DFT results

When the transition state in the aqueous oxidation of the Si-Si bond of SiHF-Si on an edge of a ten-atom cage cut from silicon and capped with H, as on a (100) face (a cluster model of silicon) by H2O2 with HCl (3 further explicit waters, etchant at 1 mol/L, its parts already together, one-step oxidation; at this point: 3 Si-O bonds form, Si-Si breaks, O-O breaks and 2 H transfers) is calculated with ωB97M-V/SMD//B3LYP-D4, the Si-Si Wiberg bond order (bond to the leaving group) is 0.77, the intrinsic atomic orbital charge on the central Si is 0.88 e and the intrinsic atomic orbital charge on the leaving Si is 0.01 e.